First-principles data

| Crystal | Symmetry | System | Method | Remark | Result |
|---|---|---|---|---|---|
| Cd5Zn(OH)S5Cl | Pm | - | HSE06+D3 | - | calculated band gap 2.41 eV |
| Cu3Sb2Te3(3 0 1) | Pmmn | - | r2SCAN | perhaps lowered by a distortion | surface formation energy 0.37 J m⁻² |
| Ag2HfI2Cl4 | P2/c | - | G0W0 with spin-orbit coupling | - | calculated band gap 3.33 eV |
| InPO4 | Pnma | - | HSE06 | - | net spin moment 0.00 Bohr magnetons per atom |
| Sm3ReO8 | P21/c | - | r2SCAN | - | mass per unit volume 8.27 g/cm3; decomposition energy ΔEd (compound minus competing phases) -104 meV atom⁻¹ |
| CaNi2As2 | I4/mmm | - | r2SCAN | - | volume 16.3 Å3/atom |
| NiHf(BO3)2 | P2/c | neutral oxygen vacancy (V_O) | r²SCAN+U | - | change in net spin moment caused by a single vacancy 0.00 μB |
| Ru3Si | P4/mmm | - | r2SCAN | - | lowest E_f (antisite pair) 1.76 eV |
| La2Rh2Al | C2/c | - | r2SCAN | - | volume 22.3 Å3/atom |
| LaNiZn(1 0 1) | Pnma | - | r2SCAN | - | N2 adsorption energy ΔE_ads in the molecular state from r2SCAN -1.15 eV |
| LaPtAu | Pmma | - | r2SCAN | - | calculated band gap 0.00 eV |
| MnV2Te3 | P63/mcm | - | r2SCAN | - | formation energy -0.61 eV per atom |